Calculated properties

optB88-vdW predicts that BaHfN2 in P4/nmm has a cell volume per atom of 18 Å³/atom.
WC predicts that Li2CdI4 in C2/m has an enthalpy of formation of -1.1 eV/atom.
GGA-PBEsol gives LaZrN2I in P21/m (at 2 GPa) a softest optical mode frequency at q = 0 (negative if unstable) of 52.31 1/cm.
r²SCAN gives Ca2AgGa in Fm-3m a ρ(300 K) of 19 μΩ·cm.
HSE predicts that CsAlBiH in P3m1 has a calculated bandgap energy of 1.1 eV.
r²SCAN predicts that HfRu2Si2 in I4/mmm (on the lattice of HfNi2Si2) has a ρab (phonon-limited, 300 K) of 17.57 μΩ·cm, a phonon resistivity ρph parallel to c at room temperature of 12.03 μΩ·cm, an electron-phonon coupling constant λ of 0.528 and an electronic mean free path ℓ at room temperature of 5.743 nm.
PET-MAD-S 1.6+D3(BJ) (machine-learned potential) predicts that CaHfF6 in Fm-3m has a cell volume per atom of 19 Å³/atom.
PET-OMat-S (machine-learned potential) gives Sc2AlN3 in P-3m1 (+2.4% biaxial strain in the (0001) plane, other dimensions held) an E(ε) − E(0) of 18.82 meV/atom and a direction-averaged in-plane stress σip (positive for tension) of 11.43 GPa.
HSE gives Zn3Sn2SiP6 in C2 a cell volume per atom of 21 Å³/atom.
r²SCAN gives Cu2MnSnSSe3 in Cm (remark: without LO-TO splitting) a highest optical phonon frequency at Γ of 306 1/cm.
GGA-PBEsol predicts that FeCo4Ge3 in P4/mmm has a lattice parameter a of 2.889 Å, a c-axis length of 11.21 Å, a volumetric mass density of 9.046 g/cm3 and an avg. NN distance rNN of 2.467 Å.
OFR2 gives MgBe3S2Te2 in R3m an electron effective mass m* of 0.40 m0.